We ran r2SCAN with semicore states on an O atom (bonded to 1 In, 1 Ga and 2 Zn at 1.82 to 2.48 Å) in amorphous InGaZnO4 (non-defective cell, melt-quench realization 4) (remark: such values missed their lab check; a learned potential made the glass) and found that its ¹⁷O quadrupole coupling constant (C_Q) is -2.15 MHz.